First-principles data

Q: What does r2SCAN give for K5ScO4 [Pmmn, No. 59]?
A: The density of states effective mass for electrons is 0.55 m_0, the effective density of states at the conduction band edge at 300 K is 1e+19 cm^-3, the gap to the next-higher conduction band is 1.45 eV, the valence-band hole effective mass is 7.3 m_0, the density of states effective mass of holes is 8.1 m_0 and the NV (300 K) is 5.8e+20 cm^-3.

Task: estimate the r2SCAN+rVV10 result for C14H10BrNO2 [P-1].
Answer: density of states effective mass for electrons 2.3 m_0, effective density of states at the conduction band edge at 300 K 8.9e+19 cm^-3, gap to the next-higher conduction band 0.06 eV, valence-band hole effective mass 4.7 m_0, density of states effective mass of holes 3.5 m_0 and NV (300 K) 1.7e+20 cm^-3

Q: What does r2SCAN give for MgGaAlF6 [P312, No. 149]?
A: The density of states effective mass for electrons is 2.3 m_0, the effective density of states at the conduction band edge at 300 K is 9e+19 cm^-3, the gap to the next-higher conduction band is 0.98 eV, the valence-band hole effective mass is 1.7 m_0, the density of states effective mass of holes is 2.8 m_0 and the NV (300 K) is 1.1e+20 cm^-3.

Q: What does r2SCAN give for PtRuO4 [I41md, No. 109]?
A: The density of states effective mass for electrons is 2.4 m_0, the effective density of states at the conduction band edge at 300 K is 9.4e+19 cm^-3, the gap to the next-higher conduction band in the same spin channel is 0.40 eV, the valence-band hole effective mass is 1.5 m_0, the density of states effective mass of holes is 2.4 m_0 and the NV (300 K) is 9.4e+19 cm^-3.